Computed values

r²SCAN+rVV10 predicts that alpha-diarsenic tritelluride has an E_f of -0.01 eV atom⁻¹. In experiments on it, the formation enthalpy is -9 kcal/mol (298 K).
r²SCAN gives MgMnTe2 [#115] an E_f of -0.82 eV atom⁻¹.